{"compound": "tetragonal SrTiO3", "space_group": "I4/mcm", "system": "Tc on Ti's site, charge -1, spin 1, about C2h symmetry, nucleus: Tc with 6 O at 1.98 to 2.02 Å, part of the defect and with the most spin", "method": "HSE06", "remark": "transition-metal guests' couplings missed their lab check; some of the distortion may be the host's own; the orbital term is left out, and may be large", "⁹⁹Tc principal hyperfine coupling constant of smallest magnitude [MHz]": -296, "⁹⁹Tc principal hyperfine coupling constant of intermediate magnitude [MHz]": -427, "⁹⁹Tc HFC tensor principal component (largest in magnitude) [MHz]": -427, "core-electron part of the hyperfine constant A_iso(⁹⁹Tc) [MHz]": -84.0}